Computed values

AlB2-type niobium diboride, Ba substitutional on Nb (Ba_Nb), 1 out of 8; DFT-PBEsol; energy of substitution 7.24 eV
pyrite-type tin dioxide, W substitutional on Sn (W_Sn), 1 out of 8; DFT-PBEsol; energy of substitution 0.14 eV
γ′-TaCo3, Hf substitutional on Ta (Hf_Ta), 1 out of 8; DFT-r2SCAN; energy of substitution 0.13 eV
MoRu3Si2 [P4/mmm], Pt substituting for Ru (13-fold site), 1 in 12; DFT-PBEsol; energy of substitution -0.17 eV
Sc4AgCu2Ga [R-3m], Pd substitutional on Ag (Pd_Ag), 1 out of 4; MACE-MPA-0 (machine-learned potential); energy of substitution -1.35 eV
Mg4HfSnO8 [F-43m], In substitutional on Sn (In_Sn), 1 out of 4; DFT-HSE06 (remark: doubtful: it includes the strain energy of another functional's geometry); energy of substitution 2.53 eV
gamma-molybdenum monocarbide [P-6m2], B substitutional on C (B_C), 1 out of 18; PET-OMat-S (machine-learned potential); energy of substitution 0.37 eV
Mg3Ru3Ga2B [P31m], In substitutional on Ga (In_Ga), 1 out of 6; DFT-HSE06 (remark: doubtful: it includes the strain energy of another functional's geometry); energy of substitution 1.05 eV
stannite Cu2HgSnSe4, Bi substitutional on Sn (Bi_Sn), 1 out of 5; r2SCAN+SOC (remark: doubtful: it includes the strain energy of another functional's geometry); energy of substitution 1.08 eV
W3Mo3Al2 [Pmm2], Mn substituting for W (site 1 of 2), 1 in 12; DFT-HSE06; energy of substitution 2.50 eV
TiTaNb6 [Amm2], Mn substitutional on Nb (Mn_Nb) (site 2 of 4), 1 out of 24; DFT-r2SCAN; energy of substitution 0.48 eV
A15 Mo3Pt, As substitutional on Pt (As_Pt), 1 out of 8; SCAN+rVV10 (remark: doubtful: it includes the strain energy of another functional's geometry); energy of substitution 0.32 eV
Ti3IrO [I4/mcm], Fe substitutional on Ir (Fe_Ir), 1 out of 8; BLYP (remark: doubtful: it includes the strain energy of another functional's geometry); energy of substitution 1.77 eV
Ti2Pd3In [P-3m1], Zn substitutional on Pd (Zn_Pd) (next to 1 In, 6 Pd and 7 Ti), 1 out of 18; BEEF-vdW; energy of substitution 0.42 eV
Ba2Bi2O2Se3 [C2/m], Ge substituting for Bi, 1 in 6; BEEF-vdW (remark: doubtful: it includes the strain energy of another functional's geometry); energy of substitution 0.76 eV
Sr2OTe [Cmcm], Br substitutional on Te (Br_Te), 1 out of 8; DFT-PBEsol; energy of substitution 0.19 eV
CaMg2Au2 [I4/mmm], Cd substitutional on Mg (Cd_Mg), 1 out of 10; PET-OMat-S (machine-learned potential); energy of substitution 0.28 eV
NiAl3 [Pmmm], Zn substituting for Al (next to 10 Al and 2 Ni), 1 in 24; optB88-vdW (remark: doubtful: it includes the strain energy of another functional's geometry); energy of substitution 0.11 eV
TiCoSi [P-62m], Li substitutional on Co (Li_Co), 1 out of 9; r2SCAN+rVV10 (remark: doubtful: it includes the strain energy of another functional's geometry); energy of substitution 1.17 eV
chalcopyrite CuAlSe2 [I-42d], Li substituting for Al, 1 in 8; PET-OMat-S (machine-learned potential); energy of substitution 0.43 eV
Pt4S2Se3Te3, Bi substitutional on Te (Bi_Te) (site 1 of 3) in a sheet, 1 out of 6; vdW-DF-cx (remark: doubtful: it includes the strain energy of another functional's geometry); energy of substitution 0.09 eV
LiLaPtSn [F-43m], Pd substitutional on Pt (Pd_Pt), 1 out of 8; DFT-HSE06; energy of substitution 0.29 eV
TaRh4Al5 [P4/mmm], Zn substituting for Al (site 1 of 3), 1 in 20; DFT-PBEsol; energy of substitution 0.95 eV
TiSn3S4Se4 [Pm], Al substituting for Sn (site 3 of 3), 1 in 6; vdW-DF2 (remark: doubtful: it includes the strain energy of another functional's geometry); energy of substitution -1.23 eV
W2MoAl [P4_2/mmc], In substitutional on Al (In_Al), 1 out of 8; DFT-PBEsol; energy of substitution 1.74 eV
Ga5Al3Te3Se5 [P3m1], Bi substituting for Se (site 5 of 5), 1 in 15; MS0 (remark: doubtful: it includes the strain energy of another functional's geometry); energy of substitution 2.06 eV
MgY2HfO6 [P2_1/c], P substitutional on O (P_O) (site 3 of 3), 1 out of 24; DFT-PBEsol (remark: doubtful: two programs disagree under PBEsol); energy of substitution 7.81 eV
hcp ruthenium, As substitutional (As_Ru), 1 out of 36; optB88-vdW (remark: doubtful: it includes the strain energy of another functional's geometry); energy of substitution 0.98 eV
LaAuAs [P63/mmc], Si substituting for As, 1 in 8; DFT-HSE06; energy of substitution 0.22 eV
Pt2Al3 [P-3m1], Mo substitutional on Pt (Mo_Pt), 1 out of 18; optB88-vdW (remark: doubtful: it includes the strain energy of another functional's geometry); energy of substitution 3.56 eV
damiaoite (PtIn2), Na substitutional on Pt (Na_Pt), 1 out of 8; TM (remark: doubtful: it includes the strain energy of another functional's geometry); energy of substitution 2.66 eV
KCuS [Pnma], Te substitutional on S (Te_S), 1 out of 8; PET-OMat-S (machine-learned potential); energy of substitution 0.81 eV